Within HSE06-D3(BJ) on r²SCAN+rVV10 geometries, a single N atom on a pristine freestanding 1H-WS2 monolayer (remark: r2SCAN+rVV10 missed the one such barrier measured; bonds of the sheet break open; the atom probably desorbs more easily than it passes; a lower state that displaces an atom of the sheet isn't counted; partly strain, at r2SCAN+rVV10's lattice constant) is found to have a barrier to pass through the sheet from its deepest site of 1.41 eV.

Within r²SCAN-D4//ωB97X-D3(BJ), the gas-phase dissociative ionization e⁻ + InCl(NMe2)2 → InCl(NMe2)⁺ (as loosely held pieces) + NMe2 + 2 e⁻ (remark: not checked against measurements) is found to have a minimum energy thermochemically required for the reaction at 0 K of 7.43 eV.

Within r²SCAN+rVV10, the reaction Hf-O + H2O → Hf-OH + H-O of one molecule with one Hf-O bond in amorphous Hf2Si2O5N2 network (one 2.02 Å Hf-O bond singled out for a low TS, attacked Hf center bearing 3 O and 2 N, outgoing O attached to 3 Hf with its other bonds 122° and 133° from the one that breaks) (remark: barely checked against measurements; a learned potential made the glass; other bonds change too; probably about 0.2 eV too low, to judge by coupled cluster on molecules; the search is unsure in glasses with a metal; the attacked bond doesn't fully break) is found to have a transition-state energy relative to the gas-phase molecule and pristine glass of -0.99 eV and a ΔE‡ relative to the molecule's lowest minimum beside the bond of 0.84 eV.

An O atom (bonded to 3 Ga at 1.85 to 2.03 Å) in amorphous In-Ga-O with In:Ga = 1:5 (defect-free quenched configuration #1) was studied in LAK on r²SCAN geometries (remark: such values missed their lab check; a learned potential made the glass), where its ¹⁷O NMR quadrupolar coupling parameter C_Q equals 3.11 MHz.

Within r2SCAN meta-GGA, Mg/Ta co-doped rocksalt AlN with 8.33% Mg and 4.17% Ta on the cation sites (fully relaxed, single Al42Mg4Ta2N48 SQS) (remark: the same calculation in r2SCAN+rVV10 missed its lab check) is found to have an energy relative to the wurtzite phase of 292.1 meV per formula unit.

substitutional Nb at a site 2.2 Å below the W(110) surface was studied in rev-vdW-DF2 (remark: this method missed its lab check on pure metals), where its substitutional formation energy E_form (Nb supplied by solid niobium, W removed to solid tungsten) equals -0.39 eV and its ΔE_seg (this site minus the equivalent site at 4.4 Å depth) equals 0.00 eV.

Within ωB97M-V//r²SCAN+rVV10, NMe3 adsorbed on bare Cu2O(111) (molecular adsorbate, areal density 0.81 nm⁻²) is found to have an energy of adsorption, negative when adsorption is favorable of -2.00 eV.

Within DFT (PBEsol), polar orthorhombic (Pca21) HfO2 with Lu on 6.25% of the cation sites and compensating vacancies on 1.56% of the O sites ((001) film at 0% biaxial strain, one quasi-random Hf30Lu2O63 cell, single domain, axis 1 the long one and 3 along the polarization as counted from fluorite) (remark: not checked against measurements) is found to have a C11 of 375 GPa, a C22 of 383 GPa, a C33 of 381 GPa, a C23 of 129 GPa, a C13 of 119 GPa and a C12 of 150 GPa.

SiMeCl3 adsorbed on Si(100)-(2×1), with one Cl on each dimer atom (coverage 0.85 per nm², intact) was studied in HSE06-D3//r²SCAN+rVV10 (remark: not checked against measurements), where its energy of adsorption, negative when adsorption is favorable equals -0.36 eV.

A Ga atom (bonded to 4 O at 1.82 to 1.93 Å) in amorphous indium gallium zinc oxide with an atomic ratio of In:Ga:Zn = 5:1:6 (defect-free quenched configuration #1) was studied in LAK on r²SCAN geometries (remark: such values missed their lab check; a learned potential made the glass), where its nuclear quadrupole coupling constant C_Q of ⁷¹Ga equals 18.2 MHz.

An O atom (bonded to 2 In and 2 Zn; to 3 In and 2 Zn without the defect; 2.83 Å from the defect) at an O vacancy holding one H (charge +1; as H on metal; the missing O was bonded to 1 In and 3 Zn; nearest metals Zn at 2.0 Å, Zn at 2.0 Å, In at 2.4 Å, Zn at 2.4 Å and Zn at 3.2 Å) in amorphous In-Zn-O with In:Zn = 1:3 was studied in r2SCAN meta-GGA (remark: not checked against measurements; a learned potential made the glass; without the cell's charged background, about 0.2 eV higher per unit of positive charge; with the core hole its sign may differ), where its initial-state O 1s binding energy relative to the average for oxygen in the defect-free film equals 0.41 eV and its initial-state O 1s core-level binding energy shift relative to the same atom in the defect-free structure equals 0.26 eV.

Within r²SCAN-D4//ωB97X-D3(BJ), the gas-phase dissociative ionization e⁻ + CoCp(CO)2 → Co(CO)2 + Cp⁺ + 2 e⁻ (remark: not checked against measurements) is found to have a minimum energy thermochemically required for the reaction at 0 K of 11.97 eV.